Simulation summary

crystal & space group & theory & result \\
\hline
CdAl2Br6Cl2 & P-3 & r2SCAN+rVV10 & nearest neighbours (Al–Cl) 2.09 Å; nearest neighbours (Al–Br) 2.34 Å; nearest neighbours (Cd–Br) 2.78 Å \\
tetragonal intermetallic La$_{3}$YBi$_{2}$ & P$\bar{4}$m2, #115 & r2SCAN+rVV10 & nearest neighbours (La–Y) 3.32 Å; nearest neighbours (La–Bi) 3.41 Å \\
rhombohedral intermetallic Na$_{2}$Pt$_{3}$In & R$\bar{3}$m, #166 & r2SCAN meta-GGA & nearest neighbours (Pt–In) 2.70 Å; nearest neighbours (Na–Na) 3.11 Å \\
Mg2Pd3Zn2 & Cmmm & r2SCAN meta-GGA & nearest neighbours (Zn–Zn) 2.60 Å; nearest neighbours (Pd–Zn) 2.62 Å; nearest neighbours (Mg–Pd) 2.73 Å \\